DFT results

Compound & System & Theory & Ga-F distance (bond that the reaction breaks) [Å] & Ga-F Mayer bond order (bond that the reaction breaks) & H-O distance (bond that the reaction breaks) [Å] & H-O Mayer bond order (bond that the reaction breaks) & Ga-O distance (bond that the reaction forms) [Å] & Ga-O Mayer bond order (bond that the reaction forms) \\
\hline
pre-reaction complex of the gas-phase protolysis Ga(OH)2F + H2O → Ga(OH)3 + HF & spin singlet & ωB97X-D3(BJ) & 1.78 & 0.92 & 0.97 & 0.95 & 2.09 & 0.42 \\